Calculations on Br on O's site in monoclinic HfO2 in P21/c (charge +1, on the O site with 3 Hf at 2.04 to 2.14 Å, atom: Hf with 6 O at 2.03 to 2.23 Å and 1 Br at 2.69 Å, 2.7 Å from the defect) with HSE06 ΔSCF on r2SCAN geometries (remark: such values missed their lab check, which had only other elements; the frozen core may make Hf's shifts 10 to 20% too large) yield a core-level Hf 4f binding-energy shift (relative to the perfect crystal) of 0.41 eV.